optB86b-vdW predicts that As2TeS2 (space group Cmc21, No. 36) has a formation energy per atom of -0.1 eV/atom.
r2SCAN+U predicts that CoGa2TiO6 (space group Ibca, No. 73) has a formation energy per atom of -2.3 eV/atom.
r2SCAN+rVV10 predicts that Bi2TeSe6 (space group R-3m, No. 166) has a formation energy per atom of -0.1 eV/atom.
r2SCAN predicts that EuPtTiTe5 (space group Cm) has a formation energy per atom of -0.9 eV/atom.
r2SCAN+U+rVV10 gives Zn2MnSnO6 (space group Pc, No. 7) a formation energy per atom of -1.8 eV/atom.
r2SCAN gives CaLa2ZrSe6 (space group P-31m) a formation energy per atom of -2.0 eV/atom.
r2SCAN predicts that Ba2La2NiAs4 (space group P2/m) has a formation energy per atom of -1.3 eV/atom.
r2SCAN+rVV10 gives BAsO3 (space group P-1) a formation energy per atom of -1.8 eV/atom.
r2SCAN+U gives NaFe2CrOF8 (space group Pnma) a formation energy per atom of -2.7 eV/atom.
r2SCAN gives Ba3Mn4Hg2As4 (space group C2/m, No. 12) a formation energy per atom of -0.9 eV/atom.
r2SCAN gives Cu8Bi (space group I4/mmm, No. 139) a formation energy per atom of 0.2 eV/atom.
r2SCAN+U gives CuCoScF7 (space group P-1, No. 2) a formation energy per atom of -2.9 eV/atom.
r2SCAN gives InF3 (space group R-3c, No. 167) a formation energy per atom of -2.8 eV/atom. In the lab, it shows a formation enthalpy of -1189 kJ/mol.
r2SCAN predicts that MgHfVN3 (space group C2/m, No. 12) has a formation energy per atom of -1.5 eV/atom.
r2SCAN gives Fe2Al2Si3 (space group P1, No. 1) a formation energy per atom of -0.2 eV/atom.
r2SCAN predicts that SrNiC (space group Cmce, No. 64) has a formation energy per atom of -0.1 eV/atom.